{"compound": "triclinic lithium iron oxide (LiFeO3)", "space_group": "No. 1", "system": "Co_Fe defect (site 2 of 2), 1 out of 6", "method": "PBEsol", "remark": "not the ground state; doubtful: the moment doesn't fit the electron count, so bands are partly filled on this k-mesh", "net spin moment of the cell [μB]": 16.25, "largest spin moment on one atom [μB]": 2.072}
{"compound": "(111)-oriented Cu3Au-type MgPt3 surface", "system": "11.3 Å thin film", "method": "r2SCAN+SOC", "theoretical band gap [eV]": 0.00}
{"compound": "monoclinic strontium telluride (SrTe2)", "space_group": "No. 15", "method": "r2SCAN", "lattice constant a [Å]": 10.69, "lattice constant b [Å]": 5.106, "lattice constant c [Å]": 9.468, "density [g/cm³]": 5.126, "mean distance to the nearest neighbour [Å]": 3.038, "mean distance from Te to its nearest neighbour [Å]": 2.852}
{"compound": "Mg2PtSn", "space_group": "P63/mmc", "method": "HSE06", "remark": "doubtful: it includes the strain energy of another functional's geometry", "formation energy [eV per atom]": -0.66}
{"compound": "monoclinic ordered AlTa0.5Nb0.5O4", "space_group": "No. 8", "system": "N_O defect (site 8 of 8), doped with 12.5% nitrogen", "method": "LAK", "remark": "doubtful", "theoretical widest gap near the Fermi level [eV]": 1.907}
{"compound": "tetragonal intermetallic SrRhGa3", "space_group": "No. 107", "method": "PBEsol", "formation energy [eV per atom]": -0.55}
{"compound": "cubic intermetallic AgCu4Bi", "space_group": "No. 216", "system": "Ni_Cu defect, 1 out of 16", "method": "r2SCAN", "lattice constant a [Å]": 7.107, "mean distance from the doped site to its 6 nearest neighbours [Å]": 2.526, "change in volume per atom [%]": -0.519}
{"compound": "barium palladium arsenide (BaPdAs)", "system": "(11-20) thin film, thickness ~9 Å, Co replacing the outermost Pd atoms", "method": "HSE06", "density of states within about 0.2 eV of the Fermi level [states/eV per atom]": 0.319, "spin polarisation near the Fermi level [%]": -34.16, "largest spin moment on one atom [μB]": 2.014}
{"compound": "tetragonal ordered Zr4PtIn1.5Ga1.5", "space_group": "No. 139", "method": "r2SCAN", "formation energy [eV per atom]": -0.61}
{"compound": "monoclinic magnesium lead sulfide (MgPb6S7)", "space_group": "No. 12", "method": "optB86b-vdW", "hole mass (harmonic mean over directions) [m_e]": 0.287}
{"compound": "orthorhombic intermetallic SrCaAuAl", "space_group": "No. 38", "system": "neutral Ca_i defect, 24-atom supercell, elemental reference states", "method": "LDA", "remark": "doubtful: it includes the strain energy of another functional's geometry", "formation energy [eV]": 0.98}
{"compound": "(010)-oriented monoclinic intermetallic La2PdNiCu surface", "space_group": "No. 11", "system": "6.2 Å thin film", "method": "HSEsol", "remark": "doubtful: it includes the strain energy of another functional's geometry", "surface energy [J/m²]": 1.15}
{"compound": "(110)-oriented cubic Mn2FeGa surface", "system": "8.0 Å thin film", "method": "BEEF-vdW", "remark": "doubtful", "density of states within about 0.2 eV of the Fermi level [states/eV per atom]": 1.089, "spin polarisation near the Fermi level [%]": 14.21, "largest spin moment on one atom [μB]": 2.968}
{"compound": "monoclinic C1 N4 Si3", "space_group": "No. 6", "method": "HSE06", "theoretical band gap [eV]": 1.94}
{"compound": "trigonal tantalum silicide (TaSi2)", "space_group": "No. 151", "system": "Ru_Ta defect, 1 out of 9", "method": "HSE06", "substitution energy [eV]": 0.62}
{"compound": "orthorhombic strontium calcium hafnium oxide (Sr5CaHfO8)", "space_group": "No. 71", "method": "PBEsol", "shear modulus (Hill average) [GPa]": 60.56, "Young's modulus (Hill average) [GPa]": 150.1, "highest zone-centre vibration of the computed cell [cm⁻¹]": 580.5, "energy of mixing from Sr6HfO8 and Ca6HfO8 in the Fm-3m structure [meV/atom]": 12.22, "Poisson's ratio (Hill average)": 0.239, "longitudinal speed of sound in a polycrystal [km/s]": 5.810}